First-principles data

Crystal  System  Theory  Remark  Result
β-Si3N4(0001) with surface densities of 6.0 nm⁻² for NH2 and 6.0 nm⁻² for NH  band of the symmetric N-H stretch of weakly hydrogen-bonded NH2 bonded to Si (one mode per cell) at the reacting site after the step N-H* + SiMe3Cl → N-SiMe2Cl* + CH4, 1.5 nm² surface cell  DFT (PBEsol)  the product may have lower forms  mean bond distance of the stretching bonds 1.025 Å
silicon-I  Ir in an interstitial position, charge 0, spin 1/2, about Cs symmetry, nucleus: Si with 4 Si at 2.33 to 2.53 Å and 1 Ir at 2.38 Å, 4.69 Å from the atom with the most spin  hybrid DFT (HSE06)  -  Voronoi spin population of the atom 0.135 electrons; s-orbital spin population in the atom's PAW sphere 0.003 electrons; PAW-sphere p spin population of the atom 0.050 electrons; d contribution to the site's PAW-sphere spin magnetisation 0.001 electrons
a free-standing (-101) film of 8 cation layers cut from monoclinic (P21/c) Hf0.5Zr0.5O2  Hf and Zr in alternate planes, with 1 NH3 taken up on each face per 35 Å² cell  r2SCAN+rVV10  the same calculation in HSE06 missed its lab check; sensitive to the arrangement of H; the k-mesh can miss a band edge  ionisation energy I from bulk E_v (mean of top and bottom faces) 4.48 eV
gas-phase ion-pair formation e⁻ + (COF)2 → FCO⁺ + FCO⁻ (much stretched) + e⁻  parent molecule: oxalyl fluoride  r2SCAN-D4//ωB97X-D3(BJ)  not checked against measurements  thermodynamic threshold energy at 0 K 10.85 eV
InGaZnO4 with an amorphous structure  Ga atom (bonded to 4 O; 3.64 Å from the defect) at an O vacancy (charge 0; the missing O was bonded to 1 In and 3 Ga; nearest metals Ga at 1.8 Å, Ga at 2.3 Å, Ga at 2.3 Å, In at 2.4 Å and Ga at 3.6 Å)  DFT (r2SCAN)  such values missed their lab check; a learned potential made the glass; it may ionize in a larger cell  ⁷¹Ga C_Q 19.8 MHz; EFG asymmetry parameter η 0.46
diamond (carbon)  substitutional Co atom, ground-state configuration in each charge state  DD-r2SCAN  -  (+1/0) thermodynamic transition level above the valence band edge 2.00 eV; ∂(ε(+1/0) − E_VBM)/∂P 4 meV/GPa; pressure coefficient of E_C − ε(+1/0) 2 meV/GPa
Cl/Mo(321) adlayer system with atomic Cl  supercell area of 1.11 nm²  r2SCAN+rVV10//rev-vdW-DF2  -  mean reaction energy per adsorbate for forming the adlayer from Cl2(g), at 0.9 nm⁻² -3.59 eV; mean reaction energy per adsorbate for forming the adlayer from Cl2(g), at 3.6 nm⁻² -3.52 eV; mean reaction energy per adsorbate for forming the adlayer from Cl2(g), at 5.4 nm⁻² -3.38 eV; mean reaction energy per adsorbate for forming the adlayer from Cl2(g), at 7.2 nm⁻² -3.25 eV; mean reaction energy per adsorbate for forming the adlayer from Cl2(g), at 9.0 nm⁻² -3.08 eV; mean reaction energy per adsorbate for forming the adlayer from Cl2(g), at 10.8 nm⁻² -2.91 eV
amorphous Al2O3 on an amorphous SiO2 substrate  Al atom (bonded to 1 H at 1.62 Å, 3 O at 1.77 to 2.10 Å and 1 Si at 2.43 Å; bonded to the added H; 2.1 Å into the amorphous Al2O3 from the interface) at an O vacancy with added H (charge -1; 1.2 Å into the amorphous Al2O3 from the interface) in a stack  HSE06 ΔSCF  atoms' shifts narrowly missed their lab check; one small model of the interface; atoms move off their sites; the frozen core made Al's shifts 12% off in test molecules  E_B − ⟨E_B⟩ for Al 2p (average taken inside the amorphous Al2O3 without the defect) -1.73 eV
amorphous HfO2 on an amorphous InGa3Zn2O8 substrate  In atom (bonded to 6 O at 2.03 to 2.48 Å; 3.9 Å from the defect's centre; 3.6 Å into the amorphous InGa3Zn2O8 from the interface) at C on O's site with added H (charge +3; 0.7 Å into the amorphous InGa3Zn2O8 from the interface) in a stack  r2SCAN ΔSCF on HSE06 geometries  atoms' shifts narrowly missed their lab check; one small model of the interface; includes a wider rearrangement of the stack; atoms move off their sites; a lower structure may be missing  E_B − ⟨E_B⟩ for In 3d (average taken inside the amorphous InGa3Zn2O8 without the defect) 0.44 eV
reconstructed fluorinated monoclinic ZrO2(-111) surface bearing F, after adsorption of 3.0 HF/nm²  1.33 nm² supercell  r2SCAN+rVV10  a rebuilt layer, which a real surface needn't reach; from a provisional projection  mean ICOHP per H–F bond, added H with 1 F neighbours -7.64 eV; ⟨ICOBI⟩(H–F), added H, CN_F = 1 0.52
TiO2 (anatase, 16 f.u.) with 4 of the O sites occupied by F and 1 of the Ti sites vacant  lowest-energy configuration found, relaxed to zero stress, space group C2, parent anatase axes with a ≤ b, single domain at 0 K and constant strain  r2SCAN+rVV10 with PBEsol's Born charges and ε∞  this method missed its lab check  dielectric constant along b between fields of ±1 MV/cm 55.5; induced polarization along b at 1 MV/cm (stiffer sense) 4.70 μC/cm2; b-axis energy storage density (ESD) at 1 MV/cm in the stiffer sense 2.32 J/cm³; P(1 MV/cm) − P(0) along the softer sense of b 4.94 μC/cm2; energy storage density at 1 MV/cm along b, in the softer direction 2.47 J/cm³
fcc iridium bicrystal with a Σ3 [1-10] asymmetric tilt boundary joining (11 11 -1) and (115) planes  -  DFT (PBEsol)  the same calculation in r2SCAN missed its lab check  γ_GB 1.258 J m-2
gaseous YEtCl2⁺  doublet, cation of: dichloro(ethyl)yttrium  ωB97X-D3(BJ)  -  zero-point energy 1.749 eV
a-HfO2 with an OH site density of 6.7 sites/nm²  reaction O-H* + Hf(OtBu)4 → O-Hf(OtBu)3* + tBuOH (Hf(OtBu)4 = tetrakis(tert-butoxo)hafnium) at a full inhibitor layer of ethanol (bound by EtOH + OH* → C2H5O* + H2O; 5.9 per nm²), 1.19 nm² supercell, gas pressure 10 Pa  transition-state theory on HSE06-D3(BJ)//r2SCAN+rVV10  not checked against measurements; a lower path may exist; crowded by its periodic images; from a constrained structure, not a true saddle; one patch of a glass that a learned potential made; with estimated vibrations  decadic logarithm of the rate coefficient in s⁻¹ for reaction out of the adsorbed state at 250 °C -46.2
HexSH adsorbed on W(110), with half a layer of O in threefold hollows (2×1)  0.88 intact molecules per nm²  r2SCAN+rVV10  not checked against measurements; at best metastable, as a reacted form is lower in r2SCAN+rVV10  adsorption energy, defined as E(adsorbate/surface) − E(surface) − E(free adsorbate) -1.65 eV
one Ag atom on free-standing monolayer 1T-TiS2 with two S vacancies, one in each face and as close as they can be  -  r2SCAN+rVV10  this method missed its lab check; the empty opening is metastable  E_sheet + E_free atom − E_sheet+atom at the most stable site 2.45 eV; E_TS (through-sheet penetration, free atom = 0) -1.25 eV; energy relative to bulk Ag at its deepest site 0.71 eV; ΔE_TS for passing through the sheet (ref. bulk Ag) 1.91 eV; energy relative to an adatom on the pristine sheet at its deepest site -0.29 eV; transition-state energy of through-layer migration, adatom on the pristine layer as reference 0.91 eV